Q: What does DFT-HSE06 give for N replacing O, with added F, close to the interface of the a-SiO2/a-InGaZnO4 heterostructure, model no. 2 (6.4 Å into the amorphous InGaZnO4 from interface 1) (remark: one site in one model; includes a wider rearrangement of the stack; an unsure charge correction; a nearby site is lower; a lower state of another sort isn't counted; not checked against measurements)?
A: The dissociation energy for release of a free F atom, EF = E_VBM of a-InGaZnO4 is 1.49 eV.

Q: What does DFT-r2SCAN give for a near-interfacial C DB (three back bonds to Si) with added F in model 3 of a stack of SiO2 on {0001}-oriented 4H-SiC (0.9 Å into the 4H-SiC from interface 2, the C face, (000-1), of 4H-SiC against SiO2) (remark: one site in one model; the site was built around H, so may be tight; a lower structure may be missing; not checked against measurements)?
A: The energy required to remove the F atom to a free neutral atom at fixed defect charge 0 is 3.44 eV, the energy required to remove the bound F as a free atom when the Fermi level lies at the 4H-SiC valence band maximum (VBM) is 3.44 eV, the F removal energy referenced to the free atom at EF = (Ec + Ev)/2 of 4H-SiC (positive if bound) is 3.44 eV and the energy gain on capture of a neutral F atom from vacuum (Fermi level at the 4H-SiC conduction-band minimum, positive if exothermic) is 2.41 eV.

Task: estimate the DFT-r2SCAN result for the F-decorated V_O near the interface between Al2SiO5 and GaN(0001) (0.8 Å into the amorphous Al2SiO5 from interface 1, the Ga face, (0001), of GaN against Al2SiO5) (remark: one site in one model; a lower structure may be missing; not checked against measurements).
Answer: energy released on binding a free F atom when EF lies at the top of the GaN valence band 4.48 eV and Eb vs. free F atom (EF = Ev + Eg/2 in GaN, > 0 if bound) 5.66 eV

Q: What does HISS give for a Ga dangling bond (backed by three As) with added F near the interface of HfO2 on GaAs(110) (0.9 Å into the GaAs from interface 2, the lower (110) face of GaAs against HfO2) (remark: one site in one model; the site was built around H, so may be tight; a lower structure may be missing; the passivant also bonds to other atoms; not checked against measurements)?
A: The energy required to remove the F atom to a free neutral atom at fixed defect charge 0 is 5.52 eV, the energy released on binding a free F atom when EF lies at the top of the GaAs valence band is 4.20 eV, the Eb vs. free F atom (EF = Ev + Eg/2 in GaAs, > 0 if bound) is 5.01 eV and the energy gain on capture of a neutral F atom from vacuum (Fermi level at the GaAs conduction-band minimum, positive if exothermic) is 5.31 eV.

Q: What does HISS give for an N vacancy with added F near the interface of Si3N4 on the polar faces of GaN (6.0 Å into the GaN from interface 2, the N face, (000-1), of GaN against Si3N4) (remark: one site in one model; not checked against measurements)?
A: The energy required to remove the F atom to a free neutral atom at fixed defect charge +2 is 6.49 eV, the energy required to remove the F atom to a free neutral atom at fixed defect charge +1 is 3.84 eV, the energy required to remove the F atom to a free neutral atom at fixed defect charge 0 is 4.66 eV, the energy released on binding a free F atom when EF lies at the top of the GaN valence band is 5.75 eV, the Eb vs. free F atom (EF = Ev + Eg/2 in GaN, > 0 if bound) is 5.16 eV and the energy gain on capture of a neutral F atom from vacuum (Fermi level at the GaN conduction-band minimum, positive if exothermic) is 4.29 eV.

Task: estimate the DFT-r2SCAN result for an As vacancy complexed with F near the interface of coherently strained In0.5Ga0.5As on InP(001) (0.8 Å into the In0.5Ga0.5As from interface 1) (remark: one site in one model; not checked against measurements).
Answer: energy required to remove the F atom to a free neutral atom at fixed defect charge +2 5.60 eV and energy required to remove the F atom to a free neutral atom at fixed defect charge +1 4.59 eV

Q: What does DFT-HSE06 give for V_O + F near the interface of a-HfO2 on a-InGaZn4O7 (0.2 Å into the amorphous HfO2 from interface 1) (remark: one site in one model; the defect moves or rebonds away from this site; a lower structure may be missing; its depth differs with its charge; not checked against measurements)?
A: The dissociation energy for release of a free F atom, EF = E_VBM of a-InGaZn4O7 is 1.49 eV, the fluorine binding energy (positive when bound, relative to the free atom) for a midgap Fermi level in amorphous InGaZn4O7 is 2.73 eV and the binding energy Eb referenced to an isolated F atom, positive for a bound state, for the Fermi level at the conduction band minimum of amorphous InGaZn4O7 is 3.96 eV.

Q: What does DFT-r2SCAN give for a Si dangling bond (backed by three Si, a model of the Pb1 centre) with added F near the interface of SiO2 on (001) silicon (model 2) (1.1 Å into the Si from interface 2) (remark: one site in one model; the site was built around H, so may be tight; a lower structure may be missing; not checked against measurements)?
A: The energy required to remove the F atom to a free neutral atom at fixed defect charge 0 is 5.57 eV, the binding energy relative to an isolated F atom with the Fermi level at the Si valence band maximum (positive = bound) is 5.57 eV, the dissociation energy to release a free F atom with the Fermi level at midgap of Si (positive if bound) is 5.57 eV and the binding energy relative to an isolated F atom with the Fermi level at the Si conduction band minimum (positive = bound) is 5.57 eV.

Q: What does DFT-HSE06 give for a nitrogen dangling bond with two Ga neighbours and one Al neighbour plus an added F atom, near the interface of Si3N4 grown on the polar faces of Al0.25Ga0.75N (1.1 Å into the Al0.25Ga0.75N from interface 2, the N face, (000-1), of Al0.25Ga0.75N against Si3N4) (remark: one site in one model; the site was built around H, so may be tight; a lower structure may be missing; the passivant doesn't stay bonded at the defect; the defect moves or rebonds away from this site; not checked against measurements)?
A: The energy required to remove the F atom to a free neutral atom at fixed defect charge -1 is 2.10 eV and the energy gain on capture of a neutral F atom from vacuum (Fermi level at the Al0.25Ga0.75N conduction-band minimum, positive if exothermic) is 3.84 eV.

Q: What does HISS give for a •As≡Ga2Al dangling bond with an added F, near the Al2O3/GaAs(001) interface with As termination (1.0 Å into the GaAs from interface 2, the lower As-terminated (001) face of GaAs against Al2O3) (remark: one site in one model; the site was built around H, so may be tight; a lower structure may be missing; the passivant also bonds to other atoms; not checked against measurements)?
A: The energy released on binding a free F atom when EF lies at the top of the GaAs valence band is 2.82 eV.

Task: estimate the DFT-r2SCAN result for an O vacancy with added F near the interface of Al2O3 on GaN(0001) (4.8 Å into the amorphous Al2O3 from interface 1, the Ga face, (0001), of GaN against Al2O3) (remark: one site in one model; a lower state of another sort isn't counted; a lower structure may be missing; not checked against measurements).
Answer: energy released on binding a free F atom when EF lies at the top of the GaN valence band 5.63 eV and Eb vs. free F atom (EF = Ev + Eg/2 in GaN, > 0 if bound) 6.82 eV

Q: What does HISS give for the F-decorated V_N near the interface between Al2O3 and Al0.25Ga0.75N(0001) (4.0 Å into the Al0.25Ga0.75N from interface 1, the Ga face, (0001), of Al0.25Ga0.75N against Al2O3) (remark: one site in one model; not checked against measurements)?
A: The energy required to remove the F atom to a free neutral atom at fixed defect charge +2 is 7.13 eV, the energy required to remove the F atom to a free neutral atom at fixed defect charge +1 is 4.89 eV, the energy required to remove the F atom to a free neutral atom at fixed defect charge 0 is 6.07 eV, the energy released on binding a free F atom when EF lies at the top of the Al0.25Ga0.75N valence band is 6.09 eV, the Eb vs. free F atom (EF = Ev + Eg/2 in Al0.25Ga0.75N, > 0 if bound) is 5.88 eV and the energy gain on capture of a neutral F atom from vacuum (Fermi level at the Al0.25Ga0.75N conduction-band minimum, positive if exothermic) is 5.60 eV.